Crystal & Space group & System & Functional & Density of electronic states g(E) within roughly 0.2 eV on either side of the Fermi level [states/eV per atom] \\
\hline
Ti3Pt5 & P4/mmm & (110) surface, 4.7 Å film & PBEsol & 0.857 \\